Computed values

Compound	Space group	System	Theory	Remark	Result
Sc2Cu3AgAl6	P-6m2	-	DFT (r2SCAN)	-	volume per atom 16.2 Å³ per atom
wolframite-type MgWO4	-	point defect Ag_W, 1 in 4	DFT (r2SCAN)	-	net spin magnetization integrated over the cell 1 μ_B; largest local magnetic moment (spin contribution) 0.411 μ_B
HfMnIr2	Pmmm	-	PBEsol+DMFT	-	largest lasting magnetic moment of any d shell in the paramagnetic regime 3.723 μ_B; maximum short-time (τ = 0) d-shell moment 3.862 μ_B
AuCu5Sn6	R-3	-	hybrid DFT (HSE06)	-	calculated band gap Eg 0.00 eV
ErH3O3	P63/m	-	DFT-PBEsol	not the ground state	magnetic moment per atom 0.43 Bohr magnetons per atom
Ti2PdCu2Zn2(10-11)	R-3m	10.8 Å film	hybrid DFT (HSE06)	doubtful	workfunction 3.76 eV
La3Pt2NiSn3(10-10)	P-62m	13.1 Å film	r2SCAN+rVV10	-	workfunction 2.85 eV
TcF2Cl2	Cmmm	neutral point defect Tc_Cl, 30-atom cell	r2SCAN+rVV10	-	D(E) averaged from about 0.4 eV below to about 0.4 eV above EF 0.681 states/eV per atom
PdFeCu3Ni2	P1	-	BEEF-vdW	doubtful: it includes the strain energy of another functional's geometry	formation energy referenced to the P-1 phases of PdCu4Ni2 and PdFe4Ni2 14.75 meV atom⁻¹
Fe3Co4	I4/mmm	-	DFT-PBEsol	-	bulk modulus B0 224 GPa
Ta2Se3	P21/m	-	DFT (r2SCAN)	-	D(E) averaged from about 0.4 eV below to about 0.4 eV above EF 0.393 states/eV per atom
ZnNbF6	R-3	(11-20) surface, 10.5 Å film	r2SCAN+rVV10	-	conduction band minimum below the vacuum level 4.07 eV